crystal & case & method & remark & result \\
\hline
a-SiO$_{2}$ slab with 4.1 surface OH per nm² & reaction [C4H9O3P]H* + MoCl5 → [C4H9O3P]MoCl4* + HCl at a full inhibitor layer of butylphosphonic acid (bound by BuPO3H2 + OH* → PC4H10O3* + H2O; 3.4 per nm²), lateral cell area 1.45 nm², under 10 Pa of gas & transition-state theory on HSE06-D3(BJ)//r2SCAN+rVV10 & not checked against measurements; a chelated product may be lower; an unconfirmed saddle; one patch of a glass that a learned potential made; the slab has a lower form; with estimated vibrations & log10 of the net rate per site in s⁻¹, ignoring competing reactions (250 °C) -0.1; log10 of the net rate per site in s⁻¹, ignoring competing reactions (400 °C) -0.2; log10 of the net rate per site in s⁻¹, ignoring competing reactions (550 °C) -0.2 \\
clean TiN (100) facet & reaction MoCl5 → MoCl4* + Cl* at a full inhibitor layer of hexafluoroacetylacetone (enol) (bound by Hhfac → C5HO2F6* + ½ H2; 2.8 per nm²), lateral cell area 1.78 nm², under 10 Pa of gas & transition-state theory on r2SCAN+rVV10 & not checked against measurements; a product has no bond to the surface, and might desorb; an unconfirmed saddle; other bonds change too; the adsorbed precursor is ionized, so this holds only at about one per cell; the product can fall back, so it assumes a further step that takes 1 s; with estimated vibrations & log10 of the net rate per site in s⁻¹, ignoring competing reactions (250 °C) -3.7; log10 of the net rate per site in s⁻¹, ignoring competing reactions (400 °C) -6.1; log10 of the net rate per site in s⁻¹, ignoring competing reactions (550 °C) -7.7 \\
amorphous Si3N4 with 4.3 NH2 and 4.3 NH per nm² & reaction N-H* + RuCp2 → N-Ru(C5H5)* + CpH (RuCp2 = bis(cyclopentadienyl)ruthenium) at a full inhibitor layer of butanal (bound by butanal → C4H8O*; 0.9 per nm²), 1.16 nm² cell, gas at 10 Pa & transition-state theory on optB88-vdW//r2SCAN+rVV10 & not checked against measurements; its edge-sharing tetrahedra may be unusually reactive; one patch of a glass that a learned potential made; the slab has a lower form; with estimated vibrations & log10 of the net rate per site in s⁻¹, ignoring competing reactions (150 °C) -17.2; log10 of the net rate per site in s⁻¹, ignoring competing reactions (250 °C) -13.3; log10 of the net rate per site in s⁻¹, ignoring competing reactions (350 °C) -11.1 \\
bare (110) face of tungsten & reaction Hf(MeCp)2Me(OMe) → C14H19HfO* + H* (by C-H scission; Hf(MeCp)2Me(OMe) = methoxo(methyl)bis(methylcyclopentadienyl)hafnium) at a full inhibitor layer of pyridine (bound by pyridine → C5H4N* + ½ H2; 4.7 per nm²), lateral cell area 1.48 nm², under 10 Pa of gas & transition-state theory on rev-vdW-DF2//r2SCAN+rVV10 & not checked against measurements; a product has no bond to the surface, and might desorb; the inhibitors move aside, over an unknown barrier; with estimated vibrations & log10 of the net rate per site in s⁻¹, ignoring competing reactions (150 °C) -27.5; log10 of the net rate per site in s⁻¹, ignoring competing reactions (250 °C) -23.1; log10 of the net rate per site in s⁻¹, ignoring competing reactions (350 °C) -20.1 \\
a-Al$_{2}$O$_{3}$ slab with 7.2 surface OH per nm² & reaction O-H* + WCl5 → O-WCl4* + HCl at a full inhibitor layer of bis(dimethylamino)dimethylsilane (bound by SiMe2(NMe2)2 + H* → SiC4H12N* + C2H7N; 1.8 per nm²), less one molecule per cell,, lateral cell area 1.11 nm², under 10 Pa of gas & transition-state theory on HSE06-D3(BJ)//r2SCAN+rVV10 & not checked against measurements; one patch of a glass that a learned potential made; the slab has a lower form; with estimated vibrations & log10 of the net rate per site in s⁻¹, ignoring competing reactions (250 °C) 4.1; log10 of the net rate per site in s⁻¹, ignoring competing reactions (400 °C) 4.0; log10 of the net rate per site in s⁻¹, ignoring competing reactions (550 °C) 4.0 \\
bare Ru(0001) & reaction [C5H6O2]H* + HfCp(OMe)3 → [C5H6O2]Hf(C5H5)(OMe)2* + MeOH (HfCp(OMe)3 = (cyclopentadienyl)trimethoxohafnium) at a full inhibitor layer of acetylacetone (enol) (bound by Hacac → C5H7O2* + ½ H2; 2.5 per nm²), 1.57 nm² cell, gas at 10 Pa & transition-state theory on optB88-vdW//r2SCAN+rVV10 & not checked against measurements; with estimated vibrations & log10 of the net rate per site in s⁻¹, ignoring competing reactions (150 °C) -3.5; log10 of the net rate per site in s⁻¹, ignoring competing reactions (250 °C) -4.1; log10 of the net rate per site in s⁻¹, ignoring competing reactions (350 °C) -4.4 \\
bare (110) face of molybdenum & reaction Mo(MeCp)(CO)2(NO) → O* + C8H7MoNO2* (Mo(MeCp)(CO)2(NO) = dicarbonyl(methylcyclopentadienyl)(nitrosyl)molybdenum) at a full inhibitor layer of acetic acid (bound by AcOH → C2H3O* + O* + ½ H2; 3.9 per nm²), lateral cell area 1.54 nm², under 10 Pa of gas & transition-state theory on optB88-vdW//r2SCAN+rVV10 & not checked against measurements; from a constrained structure, not a true saddle; with estimated vibrations & log10 of the net rate per site in s⁻¹, ignoring competing reactions (150 °C) 4.2; log10 of the net rate per site in s⁻¹, ignoring competing reactions (250 °C) 4.2; log10 of the net rate per site in s⁻¹, ignoring competing reactions (350 °C) 4.1 \\
amorphous HfO2 with 6.7 OH per nm² & reaction OH* + benzotriazole → C6H4N3* + H2O, 1.19 nm² cell, gas at 10 Pa & transition-state theory on optB88-vdW//r2SCAN+rVV10 & r2SCAN+rVV10 missed its lab check on sticking probabilities; a lower path may exist; one patch of a glass that a learned potential made; other bonds change too; the product can fall back, so it assumes a further step that takes 1 s & log10 of the net rate per site in s⁻¹, ignoring competing reactions (150 °C) -3.9; log10 of the net rate per site in s⁻¹, ignoring competing reactions (250 °C) -2.9; log10 of the net rate per site in s⁻¹, ignoring competing reactions (350 °C) -1.8; log10 of the net rate per site in s⁻¹, ignoring competing reactions (450 °C) -1.1 \\
bare (111) face of copper & reaction HfCp(NMe2)3 → C11H22HfN3* + H* (by C-H scission; HfCp(NMe2)3 = (cyclopentadienyl)tris(dimethylamido)hafnium) at a full inhibitor layer of hexafluoroacetylacetone (enol) (bound by Hhfac → C5HO2F6* + ½ H2; 2.7 per nm²), less one molecule per cell,, lateral cell area 1.48 nm², under 10 Pa of gas & transition-state theory on r2SCAN+rVV10 & not checked against measurements; a product has no bond to the surface, and might desorb; an unconfirmed saddle; assumes that the H is carried off; the inhibitors move aside, over an unknown barrier; with estimated vibrations & log10 of the net rate per site in s⁻¹, ignoring competing reactions (150 °C) 4.1; log10 of the net rate per site in s⁻¹, ignoring competing reactions (250 °C) 3.9; log10 of the net rate per site in s⁻¹, ignoring competing reactions (350 °C) 3.3 \\